PbHgI2 (R3m) was studied in r²SCAN+rVV10, where its energy separation ΔE to the next valence band equals 1.24 eV.

Within DFT (r2SCAN), Hf4ZnPN2 (#187) is found to have a C_abs/V of a small sphere in water (400–700 nm) of 16 μm²/μm³ and a C_abs/V of a small sphere in water (700–1350 nm) of 4.9 μm²/μm³.

MgPtIn4 intermetallic (#140) was studied in DFT (r2SCAN), where its real part of the relative permittivity at 633 nm equals -5.1 and its imaginary part of the dielectric function at 633 nm equals 32.

Within r²SCAN+rVV10, La2Co intermetallic (#12) is found to have a real part of the relative permittivity at 633 nm of 0.23 and an imaginary part of the dielectric function at 633 nm of 26.

Within DFT (r2SCAN), Hf2NiIr3Si4 (hafnium nickel iridium silicide) (#115) is found to have a mean Bader atomic volume of hafnium of 13.5 Å^3, a mean Bader atomic volume of nickel of 11.8 Å^3, a mean Bader atomic volume of iridium of 23.7 Å^3 and a mean Bader atomic volume of silicon of 10.2 Å^3.

DyFeGe2 (dysprosium iron germanide) (#11) was studied in DFT (r2SCAN), where its Fermi-level density of states equals 0.47 per eV per atom.

Fr2Pd2AuAs2 (francium palladium gold arsenide) (#12) was studied in r²SCAN+rVV10, where its DOS at the Fermi level (SOC included) equals 0.28 per eV per atom.

Within DFT (r2SCAN), MgPt2Zn3Si2 (magnesium platinum zinc silicide) (#156) is found to have a Fermi-level density of states of 0.23 per eV per atom.

Dy-124 (Ba2DyCu4O8) was studied in hybrid DFT (HSE06) (remark: 4f moments left out), where its magnitude of the largest Cu magnetic moment within atomic spheres equals 0.68 Bohr magnetons.

Within hybrid DFT (HSE06), Al2CrS4 (aluminum chromium sulfide) (#2) is found to have a computed Eg (direct) of 2.46 eV.

Within r²SCAN+rVV10, KBiIn2Cl6 (R3) is found to have a closest Bi–Cl contact distance of 2.70 Å, a closest K–Cl contact distance of 3.00 Å and a closest In–Cl contact distance of 3.03 Å.

Within r²SCAN+rVV10 shifted to the HSE06 gap, C8H20AgBiI5N (#2) is found to have a static refractive index n(0) of 2.04, a high-frequency dielectric constant of 4.16, a real part of the complex refractive index at 589 nm of 2.16, a double refraction at long wavelengths of 0.037, a birefringence at a wavelength of 589 nm of 0.057 and a reciprocal dispersive power of 11.